Computed values

Y2Fe3Ir2B4 [Fmmm] by r²SCAN → largest local spin moment inside an integration sphere 2.16 μ_B